Simulation summary

* GdAgGe (P-62m): HSE06 Debye temperature T_D 298 K
* zincblende boron phosphide (F-43m): PBEsol formation energy from the elements -0.4 eV per atom [expt.: formation enthalpy = -0.598 eV/atom (cubic, 298 K)]